Computed values

Within r2SCAN+rVV10, HgAsF7 [P2_1/c] is found to have a density-of-states mass of conduction electrons of 0.63 m0, an electron effective density of states (Nc) at room temperature of 1.2e+19 cm^-3, an energy separation between the two lowest conduction bands of 0.71 eV, a hole effective mass mh* of 10 m0, a hole density-of-states effective mass of 12 m0 and a VB effective density of states at room temperature of 9.9e+20 cm^-3.

Within r²SCAN, ZnZr3S [Cmcm] is found to have an optical dielectric constant (real part, 633 nm) of 1.1 and an imaginary dielectric function ε2(633 nm) of 19.

ZnLaGe [P-6m2] was studied in r²SCAN, where its 5d-projected electron count per La site in the occupied bands equals 2.3, its normalized first moment of the occupied La 5d projected density of states about EF equals -1.91 eV, its 4f-projected electron count per La site in the occupied bands equals 0.1, its normalized first moment of the occupied La 4f projected density of states about EF equals -1.72 eV, its 3d-projected electron count per Zn site in the occupied bands equals 9.9 and its normalized first moment of the occupied Zn 3d projected density of states about EF equals -7.47 eV.

RaPuS3 [Pnma] was studied in r2SCAN+rVV10, where its shortest Pu–S bond length equals 2.65 angstrom and its shortest Ra–S bond length equals 3.25 angstrom.

In2SnTe2 [C2/m] was studied in r2SCAN+rVV10, where its DOS at the Fermi level equals 0.019 per eV per atom.

Within r²SCAN, Ga2PtNi [C2/m] is found to have an imaginary dielectric function ε2 (interband only) at 3 eV of 10 and an imaginary dielectric function ε2 (interband only) at 5 eV of 10.

Within r²SCAN, Ti3AuC [P21/m] is found to have an unscreened plasma energy of the conduction electrons of 2.46 eV, a minimum unscreened ħω_p over polarizations of 1.45 eV, a lowest plasmon frequency of 14.70 eV, a plasmonic figure of merit −ε′/ε″ at 633 nm of 0.04, a solar absorptivity of the opaque material of 43 % and a daylight transmission at 10 nm thickness of 25 %.

Au8Ag2Y [C2/m] was studied in r²SCAN, where its electric field gradient Vzz at Y equals 1.51 ×10²¹ V/m², its EFG asymmetry parameter η at the Y site equals 0.59, its electric field gradient Vzz at Ag equals -1.55 ×10²¹ V/m² and its EFG asymmetry parameter η at the Ag site equals 0.17.